We ran HSE06+BSE on scheelite-type CaWO₄ (-1.5% axial strain in the [001] direction) and found that its binding energy Eb of the lowest-energy direct exciton is 1.466 eV, its EX (lowest bright state) is 4.652 eV and its BSE refractive index at 589 nm is 2.023. Experiment gives unstrained CaWO4 (I41/a) a refractive index of 1.92 (at 430 nm).